DFT results

| Formula | Symmetry | Theory | Remark | Result |
|---|---|---|---|---|
| Mg2CuAu4 | I4/mmm | TM | doubtful | density of states within about 0.2 eV of the Fermi level 0.340 states/eV per atom |
| ScTaGa | P4/nmm | LDA | - | volume 18 Å³ per atom |
| HfWTi2C4 | Pmmm | PBEsol | - | volume 11 Å³ per atom |
| Sc4Mo2AsTe | Cmmm | PET-OMat-S (machine-learned potential) | doubtful: it relaxed to a cell whose proportions differ from the given one's by over 8% | lowest optical phonon at the zone centre (negative if imaginary) -103.6 cm⁻¹ |